Compound, System, Functional, Remark, Areal density of contacts from the film's Sc to the electrode's Mo [per nm²], Shortest length of contacts from the film's Sc to the electrode's Mo [Å], Mean length of contacts from the film's Sc to the electrode's Mo [Å], Areal density of contacts from the film's Al to the electrode's Mo [per nm²], Shortest length of contacts from the film's Al to the electrode's Mo [Å], Mean length of contacts from the film's Al to the electrode's Mo [Å]
wurtzite Al0.86Sc0.14N(0001) sandwiched between short-circuited Mo-terminated MoN(0001) electrodes, "8 cation planes thick, ordered alloy with zigzag chains of the rarer cation, NiAs-type MoN strained to fit the film, abrupt single-domain model, at the interface that the polarization points toward", r²SCAN+rVV10, not checked against measurements, 11.5, 2.75, 3.62, 24.6, 2.81, 3.02